Simulation summary

PBEsol's harmonic phonons predicts that As1 Nd3 Se3 (space group R3c) (remark: 4f levels left out) has a zero-point renormalization of the band gap at fixed lattice parameters of -40 meV and a ΔE$_g$(300 K) at fixed lattice parameters of -84 meV.